{"formula": "CdMoF6", "sg": "R-3", "case": "+1.6% biaxial strain in the (0001) plane", "xc": "PBEsol0", "calculated band-gap energy [eV]": 3.0}
{"formula": "NbCoSe2", "sg": "P-4m2", "case": "biaxially strained by +2.4% in the (001) plane", "xc": "HSEsol", "calculated band-gap energy [eV]": 0.0}
{"formula": "Cs2TlCl3", "sg": "Immm", "case": "using the Cs2TlBr3 cell parameters", "xc": "LDA", "calculated band-gap energy [eV]": 3.8}
{"formula": "Zr2SnSe6", "sg": "C2/m", "xc": "HSE06", "calculated band-gap energy [eV]": 1.0}
{"formula": "Ti12FeCo3", "sg": "C2/m", "xc": "mBEEF", "calculated band-gap energy [eV]": 0.0}
{"formula": "BaCu2P2", "sg": "P4/nmm", "case": "-1.5% biaxial strain in the (001) plane", "xc": "PBEsol", "calculated band-gap energy [eV]": 0.0}
{"formula": "EuZnIn", "sg": "Imm2", "case": "biaxially strained by +1.6% in the (001) plane", "xc": "HSE06", "calculated band-gap energy [eV]": 0.0}
{"formula": "Na2InBiBr6", "sg": "R3", "xc": "optB86b-vdW", "calculated band-gap energy [eV]": 2.0}
{"formula": "In2Al5Sb6As", "sg": "R3m", "case": "-4.5% biaxial strain in (0001), no Poisson relaxation", "xc": "r2SCAN", "calculated band-gap energy [eV]": 0.4}
{"formula": "Sr4In2C", "sg": "I41/amd", "xc": "AM05", "calculated band-gap energy [eV]": 0.0}
{"formula": "bismuth oxytelluride (Bi2O2Te)", "sg": "I4/mmm", "xc": "r2SCAN+SOC", "calculated band-gap energy [eV]": 0.0}
{"formula": "HfVS3Te", "sg": "P3m1", "case": "biaxially strained by -3% in the (0001) plane", "xc": "HSE06", "calculated band-gap energy [eV]": 0.0}
{"formula": "Mg3YTe4", "sg": "Cmmm", "case": "biaxially strained by +3% in the (001) plane", "xc": "HSE06", "calculated band-gap energy [eV]": 0.0}
{"formula": "Al3B3N4As2", "sg": "P3m1", "xc": "LDA", "calculated band-gap energy [eV]": 0.0}
{"formula": "Sc2In", "sg": "I4/mmm", "xc": "AM05", "calculated band-gap energy [eV]": 0.0}
{"formula": "ordered Sr0.5Ca0.5Bi2O4", "sg": "Cm", "xc": "HSE06+D3(BJ)", "calculated band-gap energy [eV]": 3.7}
{"formula": "UPdPt4", "sg": "F-43m", "xc": "r2SCAN", "calculated band-gap energy [eV]": 0.0}
{"formula": "TaSiGe", "sg": "P3112", "case": "uniaxial strain ∥ [0001]: -2.4%, transverse dimensions constant", "measured": "unstrained TaSiGe (phase not stated): band gap = 0 eV (metallic, no gap)", "xc": "HSE06", "calculated band-gap energy [eV]": 0.0}
{"formula": "4Hb-tantalum disulphide", "case": "under uniaxial strain of +1.5% in the [1-100] direction", "xc": "LDA", "calculated band-gap energy [eV]": 0.0}
{"formula": "silicon(IV) oxide (SiO2)", "sg": "I-42d", "case": "under an applied pressure of 6 GPa", "measured": "SiO2 (phase not stated) at ambient pressure: band gap = 9.0 eV (300 K)", "xc": "HSE06", "calculated band-gap energy [eV]": 8.4}
{"formula": "fcc elemental iron", "measured": "band gap = 0 eV (gamma, metallic, no gap)", "xc": "LDA (VWN)", "calculated band-gap energy [eV]": 0.0}
{"formula": "copper monoxide (CuO)", "sg": "P42/mmc", "case": "+2.25% biaxial strain in (110), no Poisson relaxation", "xc": "PBEsol+DMFT", "calculated band-gap energy [eV]": 2.6}
{"formula": "LaPd2Al2", "sg": "P4/nmm", "case": "+1.5% biaxial strain in (001), no Poisson relaxation", "xc": "PBEsol", "calculated band-gap energy [eV]": 0.0}
{"formula": "InScPt2Ga2", "sg": "P-3m1", "case": "under an applied pressure of 7.5 GPa", "xc": "BLYP", "calculated band-gap energy [eV]": 0.0}
{"formula": "HfS2Br2", "sg": "C2/m", "case": "+4.5% biaxial strain in (001), no Poisson relaxation", "xc": "rev-vdW-DF2", "calculated band-gap energy [eV]": 1.6}
{"formula": "Au2ZnGeSe4", "sg": "Pmn21", "xc": "PBEsol", "calculated band-gap energy [eV]": 0.3}
{"formula": "CsAuSe2", "sg": "P4/mbm", "case": "under an applied pressure of 0.5 GPa", "xc": "HSE06", "calculated band-gap energy [eV]": 1.8}
{"formula": "Ti3Mo4", "sg": "I4/mmm", "case": "using the V3Mo4 cell parameters", "xc": "vdW-DF", "calculated band-gap energy [eV]": 0.0}
{"formula": "ordered Sr0.5Ca0.5Co2C2", "sg": "I422", "xc": "PBEsol", "calculated band-gap energy [eV]": 0.0}
{"formula": "ZrPt2", "sg": "Immm", "xc": "SOGGA", "calculated band-gap energy [eV]": 0.0}
{"formula": "Co4Au", "sg": "I4/m", "case": "no spin", "xc": "LDA", "calculated band-gap energy [eV]": 0.0}
{"formula": "Pt2AgIn4", "sg": "R-3m", "xc": "HISS", "calculated band-gap energy [eV]": 0.0}